Calculated properties

We ran hybrid DFT (HSE06) on As4Te3 [R-3m] and found that its calculated bandgap is 0.00 eV. When Cu8Ga [I4/mmm] is calculated with DFT (r2SCAN), the calculated bandgap is 0.00 eV. When Hg3S2Te [P3m1] (lattice fixed to that of Cd3S2Te) is calculated with DFT-PBEsol, the calculated bandgap is 0.00 eV. When SnNb3C2Ge2 [Pmm2] is calculated with hybrid DFT (HSE06), the calculated bandgap is 0.00 eV. When KMgCuS2 [P2/c] (at a pressure of 1.5 GPa) is calculated with DD-RSH-CAM, the calculated bandgap is 4.64 eV. When KClF2 [P63/mmc] is calculated with DD-r²SCANH, the calculated bandgap is 8.75 eV. When LuGaSe2 [R-3m] is calculated with DFT-PBEsol (remark: doubtful: the gap is so narrow that the bands may be crossed or inverted), the calculated bandgap is 0.07 eV. When SrPdTe [I41md] is calculated with hybrid DFT (HSE06), the calculated bandgap is 0.64 eV. When Sr3MgO [Pm-3m] is calculated with hybrid DFT (HSE06), the calculated bandgap is 0.00 eV. When YLuAl2O6 [R-3] (lattice fixed to that of YScAl2O6) is calculated with hybrid DFT (HSE06), the calculated bandgap is 6.49 eV. We ran hybrid DFT (HSE06) on Ni2PdPt3Sb6 [R-3] and found that its calculated bandgap is 0.00 eV. When LaIrIn3 [I4mm] is calculated with DFT (r2SCAN) (remark: doubtful: it relaxed to a cell whose proportions differ from the given one's by over 8%), the calculated bandgap is 0.00 eV. When La2O3 [Pnma] is calculated with B1WC, the calculated bandgap is 3.72 eV. As measured, La2O3 (P-3m1) has a band gap of 5.4 eV. When LiAlS2 [P-4m2] is calculated with r²SCANh, the calculated bandgap is 4.33 eV. When Cu2CdGeSe4 [I-42m] (on the lattice of Cu2CdSnSe4) is calculated with PBEsol+D3, the calculated bandgap is 0.00 eV. As measured, unstrained Cu2CdGeSe4 (α, stannite type, I-42m) has a band gap of 1.29 eV. We ran hybrid DFT (HSE06) on V4Rh [C2/m] and found that its calculated bandgap is 0.00 eV.